Simulation summary

- InSbSeTe2 (space group #160): PBE+D3(BJ) formation energy -0.25 eV/atom